First-principles data

* (OH + H)/Ge(100)-(2×1) (one pair on each dimer, every OH on the same side of the row), etch step (*Ge)2(*GeH)Ge(OH) + HBr(g) → (*Ge)2(*GeH)GeBr + H2O(g) (HBr replacing OH), reactive Ge, pre-reaction bond lengths O 1.80, Ge 2.44, Ge 2.45, Ge 2.52 Å, 1.80 Å bond broken, 1.28 nm² supercell: rev-vdW-DF2//r2SCAN+rVV10 (remark: r2SCAN+rVV10 missed its lab check on barriers; a higher saddle may lie on the way; a proton is already shared or passed in the adsorbed state; the saddle covers only a later part of the step) ΔE‡ relative to the adsorbed reactants 0.14 eV